First-principles data

germanium (111), monolayer hydrogen-terminated (one H per top Ge atom), after 0.8 H per nm² are replaced by bromine, 1.25 nm² cell
functional: r2SCAN+rVV10
remark: from a provisional projection
arithmetic mean of the Br-Ge ICOHP over added Br atoms bonded to 1 Ge: -5.27 eV
ICOBI-derived mean bond order of Br–Ge bonds formed by added Br having 1 Ge in the first coordination shell: 0.86